Calculations on 2H-MoSe2 (P63/mmc) with a substitutional P_Se density of 3.2×10²⁰ cm⁻³ (1% of the Se sublattice) (bulk layered compound, periodic impurities in the neutral charge state, lattice vectors from r2SCAN+rVV10 before doping, SOC off) with TASK on r2SCAN+rVV10 geometries (remark: not checked against measurements) yield a separation above the conduction band edge of the valley at 0.25 of the way from K to H, undoped host of 0.032 eV, a change upon doping in the energy offset from the CBM of the conduction valley at fractional position 0.25 on the path from K to H of -0.010 eV, a depth of the K hole valley below the top of the valence band in the undoped host of 0.330 eV and a change on doping of the energy by which the K valence valley sits below EV of 0.029 eV.
Calculations on hexagonal WS2 (2H, P63/mmc) with 6.25% F occupancy of the S site (2.3×10²¹ F atoms/cm³) (bulk van der Waals crystal, ordered neutral dopants, lattice fixed at undoped-host r2SCAN+rVV10 values, m (Cs) site, without spin-orbit coupling) with LAK on r2SCAN+rVV10 geometries (remark: not checked against measurements; another form is close in energy, and other methods may prefer it) yield a separation above the conduction band edge of the valley at 0.25 of the way from K to H, undoped host of 0.164 eV and a change upon doping in the energy offset from the CBM of the conduction valley at fractional position 0.25 on the path from K to H of -0.009 eV.
With TASK on r2SCAN+rVV10 geometries, we obtain for 2H-WSe2 (P63/mmc) with a substitutional O_Se density of 6.7×10²⁰ cm⁻³ (2.08% of the Se sublattice) (bulk layered compound, periodic impurities in the neutral charge state, lattice vectors from r2SCAN+rVV10 before doping, SOC off) (remark: not checked against measurements) a separation above the conduction band edge of the valley at 0.25 of the way from K to H, undoped host of 0.097 eV, a depth of the K hole valley below the top of the valence band in the undoped host of 0.222 eV and a change on doping of the energy by which the K valence valley sits below EV of 0.070 eV.